Calculated properties

Compound	Space group	Functional	Mean plasma frequency [eV]
hexagonal PaPtP	P6_3/mmc, no. 194	r2SCAN, from the Fermi surface	1.72